DFT results

| crystal | symmetry | case | functional | result |
|---|---|---|---|---|
| NiCuIn | P3m1 | (11-20) surface, 4.2 Å film | GGA-PBE | surface energy σ 0.94 J/m2 |
| ordered NiGe<sub>0.5</sub>Si<sub>0.5</sub> | Pmm2 | - | GGA-PBEsol | frequency of the lowest Γ-point optical mode (negative values denote imaginary frequencies) 147.4 1/cm |